| crystal | symmetry | method | theoretical energy gap between occupied and unoccupied states [eV] |
|---|---|---|---|
| In6P4AsSb | No. 8 | PBE | 0.019 |